Q: What does DFT (PBEsol) give for hexagonal Mo3Mn3Pt2 intermetallic [P-6m2, #187]?
A: The computed band gap is 0.00 eV.

Task: estimate the PET-OMAD-S (machine-learned potential) result for tetragonal BaGa2 intermetallic [P4/nmm, #129] (remark: without LO-TO splitting).
Answer: highest Γ-point phonon frequency 167 cm⁻¹

Q: What does DFT (PBE) give for trigonal WMoN2 (tungsten molybdenum nitride) [P-3m1, #164] ((0001) biaxial strain, ε = -1%) (remark: doubtful: the k-mesh, or the interpolation on it, may be too coarse)?
A: The density of states within about 0.2 eV of the Fermi energy is 0.456 states/eV per atom.

Task: estimate the GFN1-xTB (tight binding) result for 3R-MoSSe [R3m] (remark: doubtful: it relaxed to a cell whose proportions differ from the given one's by over 8%).
Answer: V/N 18.6 Å^3/atom